Computed values

YAlN2 (R-3m) / rev-vdW-DF2 / directionally averaged hole effective mass (harmonic mean) 0.444 m0 / G_H 87.91 GPa / Young's modulus (Voigt–Reuss–Hill average) 227.8 GPa / elastic stiffness c11 327.6 GPa / elastic stiffness c12 132.9 GPa
K4ZnAsP (R3m), +3% uniaxial strain along [11-20], other dimensions held / PBE (remark: doubtful) / directionally averaged hole effective mass (harmonic mean) 2.171 m0